We ran detailed balance with unit sticking on optB88-vdW//rev-vdW-DF2 on Al(C2H5)2I adsorbed on Al-terminated θ-CuAl2(001) (remark: the same calculation in rev-vdW-DF2 missed its lab check on binding energies) and found that its lg(k_des/s⁻¹) at T = 200 °C is 0.8, its lg(k_des/s⁻¹) at T = 300 °C is 3.7 and its lg(k_des/s⁻¹) at T = 400 °C is 5.7.

When the gas-phase ion-pair formation e⁻ + CuCp(NMe3) → Cu(NMe3)⁺ + Cp⁻ + e⁻ is calculated with B2GP-PLYP-D3(BJ)//ωB97X-D3(BJ) (remark: not checked against measurements), the thermochemical reaction threshold ΔE(0 K) is 7.06 eV.

When the Al adatom on Al-terminated L12 Al3Sc(110) (lowest-energy termination, no surface reconstruction) is calculated with RPBE + transition-state theory with r2SCAN vibrations (remark: the same calculation in r2SCAN missed its lab check on pure metals' adatoms), the decimal logarithm of the defect diffusivity in cm²/s for surface migration across [001] at 300 °C is -7.2, the base-10 logarithm of the surface mass-transport coefficient δD in cm³ s⁻¹ across [001] at 100 °C, stoichiometric material is -20.4, the base-10 logarithm of the surface mass-transport coefficient δD in cm³ s⁻¹ across [001] at 300 °C, stoichiometric material is -16.5 and the base-10 logarithm of the surface mass-transport coefficient δD in cm³ s⁻¹ across [001] at 400 °C, stoichiometric material is -15.4.

When the reaction cod* + O* → cyclo[CCH2CH2CHCHCH2CH2CH]* + OH* on Ru(0001) (cod: 1,5-cyclooctadiene) is calculated with harmonic transition-state theory on rev-vdW-DF2 (remark: this method missed its lab check on barriers), the log10 of the forward rate constant in site⁻¹ s⁻¹ at 200 °C and unit coverages is 1.0, the log10 of the forward rate constant in site⁻¹ s⁻¹ at 300 °C and unit coverages is 3.1, the log10 of the forward rate constant in site⁻¹ s⁻¹ at 400 °C and unit coverages is 4.7 and the log10 of the backward rate constant in site⁻¹ s⁻¹ at 300 °C and unit coverages is 5.2.

When adsorbed SiCl2F2 on Si-terminated NbSi2(10-12) is calculated with rev-vdW-DF2, the ΔE_ZPE,ads is 0.02 eV, the q_Bader(ads) is -0.05 e, the work function change upon adsorption at one adsorbate per 1.53 nm² is 0.03 eV and the highest harmonic vibrational frequency of the adsorbate is 942 cm⁻¹.

We ran HSE06 on r2SCAN geometries on a Ga atom (neighbours O at 1.86, 1.86 and 1.94 Å; nearest metal Ga at 3.07 Å; 1.73 Å from the defect) with the most spin in its sphere at an O vacancy (charge +1; the missing O was bonded to 2 Ga and 1 Zn; nearest metals Ga at 1.7 Å, Ga at 2.9 Å, Zn at 3.0 Å, Ga at 3.0 Å and Ga at 3.7 Å) in amorphous Ga-Zn oxide (Ga:Zn = 1:1) (remark: a learned potential made the glass; this form is never the stable one in HSE06) and found that its integrated s spin density within the atom's PAW sphere is 0.186 electrons, its p-electron spin moment of the atom within its PAW sphere is 0.138 electrons and its atomic d spin population ρd within the PAW radius is 0.002 electrons.

When interstitial H in amorphous In-Ga-Zn-O with an In:Ga:Zn atomic ratio of 1:1:4 (156-atom supercell, sample 3) is calculated with r2SCAN + transition-state theory (remark: a learned potential made the glass; the activation energy is too high, to judge by measurements), the Arrhenius activation energy of the defect diffusivity (q = +1, 100–400 °C) is 1.08 eV and the log10 D0 (cm²/s), q = +1, 100–400 °C is -2.0.

When an In atom (neighbours O at 2.10, 2.10, 2.11, 2.14 and 2.16 Å; nearest metal Zn at 2.94 Å; 4.99 Å from the defect) at an O vacancy (charge +1; the missing O was bonded to 2 In and 2 Zn; nearest metals In at 2.0 Å, Zn at 2.1 Å, In at 2.5 Å, Zn at 2.6 Å and Zn at 3.4 Å) in amorphous indium-zinc oxide (1:5 In:Zn) is calculated with LAK on r2SCAN geometries (remark: a learned potential made the glass; it may ionize in a larger cell; this form is never the stable one in HSE06), the integrated s spin density within the atom's PAW sphere is 0.004 electrons, the p-electron spin moment of the atom within its PAW sphere is 0.004 electrons and the atomic d spin population ρd within the PAW radius is 0.001 electrons.

When the wet-etch reaction in which aqueous HF2⁻ breaks the Si-Si bond of silicon modeled as a Si(OH)3-SiH3 cluster (2 additional explicit H₂O, etchant at 1 mol L⁻¹, associative reaction path) is calculated with ωB97M-V/SMD//B3LYP-D4 (remark: this method missed its lab check), the gas-phase electronic contribution to ΔG‡ at 25 °C is -96.6 kJ mol⁻¹, the implicit solvation contribution to the free energy barrier at 25 °C is 95.8 kJ mol⁻¹, the zero-point energy contribution to the Gibbs free energy of activation at 25 °C is 5.6 kJ mol⁻¹, the thermal enthalpy term ΔH‡_therm of the Gibbs energy of activation at 25 °C is 2.3 kJ mol⁻¹ and the -TΔS term in the Gibbs free energy barrier at 25 °C is 42.2 kJ mol⁻¹.

We ran DFT (PBEsol) on D022 TaPd3 (#139) (r2SCAN-relaxed structure) and found that its ρ₀λ product along a (constant mean free path approximation) is 14.0 ×10⁻¹⁶ Ω m², its ρ₀λ product along c (constant mean free path approximation) is 17.6 ×10⁻¹⁶ Ω m² and its ρ×λ figure of merit (constant mean free path, from the isotropic average of the conductivity tensor) is 15.1 ×10⁻¹⁶ Ω m².

We ran r2SCAN+rVV10 on SiH3(NEt2) adsorbed on bare NiSi(010), in the setting Pnma, whose b is the shortest axis (associative (non-dissociative) adsorption at 0.89 nm⁻²) (remark: the thin slab distorts; the surface is metastable, as it has a lower form) and found that its total Bader charge summed over the adsorbate atoms, net of nuclear charge is -0.23 e and its work function change upon adsorption is -1.19 eV.

We ran optB88-vdW//rev-vdW-DF2 on the reaction BCl* → B* + Cl* on Ni(111) (remark: not checked against measurements) and found that its reaction energy for separately adsorbed reactants and products is 0.51 eV.

When the reaction Zn(C2H5)(hfac)* → Zn(C2H5)* + hfac* on Rh(111) (hfac: hexafluoroacetylacetonate) is calculated with rev-vdW-DF2 (remark: this method missed its lab check), the activation energy (Ea) relative to the adsorbed reactant state is 0.18 eV and the Ea,app (from the gas-phase reactant) is -2.39 eV.

We ran r2SCAN meta-GGA on MgCu2-type YPt2 (r2SCAN-relaxed structure) and found that its ρ₀λ product (constant mean free path approximation) is 17.8 ×10⁻¹⁶ Ω m².

When the gas-phase dissociative electron attachment e⁻ + AlH(tBu) → AlH⁻ + tBu is calculated with r2SCAN-D4//ωB97X-D3(BJ) (remark: not checked against measurements), the thermochemical reaction threshold ΔE(0 K) is 1.05 eV.

When LuRu3B2 (#191) (r2SCAN-relaxed structure) is calculated with r2SCAN meta-GGA, the specific Sharvin conductance, (0001) plane is 0.790 ×10¹⁵ S/m², the specific Sharvin conductance, (10-10) plane is 0.582 ×10¹⁵ S/m², the specific Sharvin conductance, (11-20) plane is 0.583 ×10¹⁵ S/m² and the specific Sharvin conductance, (10-11) plane is 0.747 ×10¹⁵ S/m².

When the initial uptake of tetrakis(ethylmethylamido)hafnium after the inhibitor acetic acid (100 Pa; a layer with a one-molecule gap in each cell wherever it stays) on clean Cu(111) vs. amorphous SiO2 with 4.1 OH/nm² (precursor supplied at 10 Pa) is calculated with transition-state theory on optB88-vdW//r2SCAN+rVV10 (no better than guessing on published processes) (remark: r2SCAN+rVV10 missed its lab check on sticking probabilities; first steps on ideal surfaces, not a film's selectivity; one patch of a glass that a learned potential made; the slab has a lower form; this approach missed its lab check on selectivity; uptake on Cu(111) is rough; uptake on SiO2 is rough), the log10 of the uptake rate ratio of Cu(111) to SiO2 at 150 °C is -13.6.

We ran ωB97M-V without VV10//ωB97X-D3(BJ) on gaseous GeCl2I2 (name: dichlorodiiodogermane) (remark: not checked against measurements) and found that its electronic contribution to the mean static polarizability is 19.1 Å³.

When the complex formed by an aluminum dopant on a gallium site and a lithium dopant on a zinc site in InGaZnO4 (IGZO) (#10) (Ga and Zn ordered in rows, charge -1, atom: Al with 5 O at 1.80 to 1.98 Å, part of the defect) is calculated with HSE06 ΔSCF on r2SCAN geometries (remark: such values missed their lab check, which had only other elements), the Al 2p BE shift referenced to the aluminum-on-gallium defect with charge 0 is -0.49 eV.

When a single gas-phase pair of neutral Mg and Sb atoms (lowest-energy state found, separate α and β spatial orbitals) is calculated with scalar-relativistic MP2 (remark: less sure, as one determinant describes the pair poorly; unlike r2SCAN's), the net number of unpaired spins at a separation of 2.4 Å is 3.

We ran RPBE//rev-vdW-DF2 on the reaction HCl* + O* → OH* + Cl* on Si-terminated Mo3Si(110) (remark: no saddle was found on the path; the top lies below the separated reactants or products) and found that its barrier along the proposed path, relative to the separately adsorbed reactants is -0.05 eV.

We ran ωB97M-V/SMD//B3LYP-D4 on the aqueous cleavage of the Si-O bond of Si(OH)3-OSiH3 (a cluster model of SiO2) by HF2⁻ (3 further explicit waters, etchant at 1 mol/L, associative path) (remark: this method missed its lab check) and found that its electronic energy of the entrance-channel complex relative to the separated-reactant asymptote is -51.4 kJ mol⁻¹, its E_elec rel. to isolated reactants (TS1, Si-F formation/H transfer) is -21.9 kJ mol⁻¹, its electronic energy change on forming the intermediate adduct from the isolated reactants is -47.6 kJ mol⁻¹, its E_elec(TS2, Si–O breaking and H transfer) − E_elec(separated reactants) is -31.3 kJ mol⁻¹ and its electronic energy change from the isolated reactants to the product complex is -60.9 kJ mol⁻¹.

We ran optB88-vdW//rev-vdW-DF2 on SiCl_ads → Cl_ads + Si_ads on tetragonal-phase MoSi2(112), Si-terminated (remark: the same calculation in rev-vdW-DF2 missed its lab check; the surface itself rearranges; the saddle has no imaginary mode on a rigid slab; the saddle is mainly another motion than the bond's breaking) and found that its activation energy (Ea) relative to the adsorbed reactant state is 0.23 eV.

We ran ωB97M-V//ωB97X-D3(BJ) on the ionizing collision of an electron with a free IrOI molecule producing IrO + I⁺ + 2e (remark: not checked against measurements; includes a large, rough spin-orbit shift; a ground state's spin is unsure; spin-contaminated) and found that its thermochemical reaction threshold ΔE(0 K) is 12.95 eV.